{"formula": "Ga2TeS2", "sg": "I41md", "xc": "DFT-r2SCAN", "hole effective mass in the Fröhlich model [m0]": 2.2, "electron Fröhlich mass [m0]": 0.41}
{"formula": "ordered Sc₀.₁₂₅Ga₀.₈₇₅N", "sg": "Cm, #8", "xc": "DFT-r2SCAN", "hole effective mass in the Fröhlich model [m0]": 1.7, "electron Fröhlich mass [m0]": 0.21}
{"formula": "ordered Mg₀.₇₅Zn₀.₂₅Se", "sg": "P4̄3m, #215", "xc": "DFT-r2SCAN", "hole effective mass in the Fröhlich model [m0]": 1.2, "electron Fröhlich mass [m0]": 0.20}
{"formula": "ordered Ga₀.₇₅Al₀.₂₅N", "sg": "P4̄3m, #215", "xc": "DFT-r2SCAN", "hole effective mass in the Fröhlich model [m0]": 1.3, "electron Fröhlich mass [m0]": 0.23}
{"formula": "Ca1 P1 Zn1", "sg": "C2/m, #12", "xc": "DFT-r2SCAN", "hole effective mass in the Fröhlich model [m0]": 1.1, "electron Fröhlich mass [m0]": 0.58}
{"formula": "chalcopyrite AgGaSe2", "sg": "I-42d", "xc": "DFT-r2SCAN", "hole effective mass in the Fröhlich model [m0]": 0.43, "electron Fröhlich mass [m0]": 0.097}
{"formula": "Cd1 Mg2 Te3", "sg": "Cc, #9", "xc": "DFT-r2SCAN", "hole effective mass in the Fröhlich model [m0]": 0.86, "electron Fröhlich mass [m0]": 0.18}
{"formula": "TiO₂-II", "xc": "DFT-r2SCAN", "hole effective mass in the Fröhlich model [m0]": 2.2, "electron Fröhlich mass [m0]": 2.4}
{"formula": "ordered Sc₀.₂₅Al₀.₇₅N", "sg": "Cm, #8", "xc": "DFT-r2SCAN", "hole effective mass in the Fröhlich model [m0]": 4.9, "electron Fröhlich mass [m0]": 0.34}
{"formula": "Ge1 Hf1 Te4", "sg": "Cmc2₁, #36", "xc": "DFT-r2SCAN", "hole effective mass in the Fröhlich model [m0]": 0.42, "electron Fröhlich mass [m0]": 0.36}
{"formula": "S3 Sr2 Zn1", "sg": "Pnma, #62", "xc": "DFT-r2SCAN", "hole effective mass in the Fröhlich model [m0]": 1.2, "electron Fröhlich mass [m0]": 0.50}
{"formula": "S3 Ti1", "sg": "P2₁/m, #11", "xc": "DFT-r2SCAN", "hole effective mass in the Fröhlich model [m0]": 0.98, "electron Fröhlich mass [m0]": 1.1}
{"formula": "Ba1 Pd2 S4", "sg": "P2₁/m, #11", "xc": "DFT-r2SCAN", "hole effective mass in the Fröhlich model [m0]": 1.6, "electron Fröhlich mass [m0]": 1.0}
{"formula": "ordered In₀.₂₅Ga₀.₇₅N", "sg": "Cm, #8", "xc": "DFT-r2SCAN", "hole effective mass in the Fröhlich model [m0]": 1.2, "electron Fröhlich mass [m0]": 0.14}
{"formula": "As1 F1 Hf1 O4", "sg": "C2/m, #12", "xc": "DFT-r2SCAN", "hole effective mass in the Fröhlich model [m0]": 7.2, "electron Fröhlich mass [m0]": 1.5}
{"formula": "ordered Ga₀.₇₅Al₀.₂₅Sb", "sg": "P4̄3m, #215", "xc": "DFT-r2SCAN", "hole effective mass in the Fröhlich model [m0]": 0.31, "electron Fröhlich mass [m0]": 0.15}
{"formula": "CuPt-ordered GaAlAs2", "sg": "R3m", "xc": "DFT-r2SCAN", "hole effective mass in the Fröhlich model [m0]": 0.49, "electron Fröhlich mass [m0]": 0.093}
{"formula": "wurtzite-stannite Cu₂CdSiS₄", "xc": "DFT-r2SCAN", "hole effective mass in the Fröhlich model [m0]": 1.1, "electron Fröhlich mass [m0]": 0.23}
{"formula": "ordered CdSe₀.₂₅S₀.₇₅", "sg": "Pmn2₁, #31", "xc": "DFT-r2SCAN", "hole effective mass in the Fröhlich model [m0]": 0.95, "electron Fröhlich mass [m0]": 0.14}
{"formula": "As1 Cs1 Mg1", "sg": "P4/nmm, #129", "xc": "DFT-r2SCAN", "hole effective mass in the Fröhlich model [m0]": 1.1, "electron Fröhlich mass [m0]": 0.46}
{"formula": "O6 Sb1 Sr1 Ta1", "sg": "P3̄1c, #163", "xc": "DFT-r2SCAN", "hole effective mass in the Fröhlich model [m0]": 5.7, "electron Fröhlich mass [m0]": 1.1}
{"formula": "Cu2 S3 Se1 Si1 Zn1", "sg": "Cm, #8", "xc": "DFT-r2SCAN", "hole effective mass in the Fröhlich model [m0]": 0.86, "electron Fröhlich mass [m0]": 0.22}
{"formula": "C2 N2 S2 Sr1", "sg": "C2/c, #15", "xc": "DFT-r2SCAN", "hole effective mass in the Fröhlich model [m0]": 2.1, "electron Fröhlich mass [m0]": 2.0}
{"formula": "tetragonal perovskite PbTiO₃", "xc": "DFT-r2SCAN", "hole effective mass in the Fröhlich model [m0]": 0.59, "electron Fröhlich mass [m0]": 1.4}
{"formula": "ordered Mg₀.₂₅Zn₀.₇₅O", "sg": "Cm, #8", "xc": "DFT-r2SCAN", "hole effective mass in the Fröhlich model [m0]": 2.1, "electron Fröhlich mass [m0]": 0.25}
{"formula": "ordered W₀.₈₇₅Mo₀.₁₂₅Se₂", "sg": "P6̄m2, #187", "xc": "DFT-r2SCAN", "hole effective mass in the Fröhlich model [m0]": 0.85, "electron Fröhlich mass [m0]": 0.72}
{"formula": "Ge1 Te2", "sg": "I4̄2d, #122", "xc": "DFT-r2SCAN", "hole effective mass in the Fröhlich model [m0]": 0.34, "electron Fröhlich mass [m0]": 0.37}
{"formula": "Ba1 O3 Sr2", "sg": "P3̄m1, #164", "xc": "DFT-r2SCAN", "hole effective mass in the Fröhlich model [m0]": 1.9, "electron Fröhlich mass [m0]": 0.59}
{"formula": "half-Heusler TiCoSb", "sg": "F4̄3m, #216", "xc": "DFT-r2SCAN", "hole effective mass in the Fröhlich model [m0]": 1.3, "electron Fröhlich mass [m0]": 2.0}
{"formula": "ZrMo2O8", "sg": "C2/m", "xc": "DFT-r2SCAN", "hole effective mass in the Fröhlich model [m0]": 2.6, "electron Fröhlich mass [m0]": 1.2}
{"formula": "wurtzite-stannite Cu₂MgSiSe₄", "xc": "DFT-r2SCAN", "hole effective mass in the Fröhlich model [m0]": 0.92, "electron Fröhlich mass [m0]": 0.17}
{"formula": "ordered Mg₀.₅Cd₀.₅Se", "sg": "P3m1, #156", "xc": "DFT-r2SCAN", "hole effective mass in the Fröhlich model [m0]": 0.91, "electron Fröhlich mass [m0]": 0.16}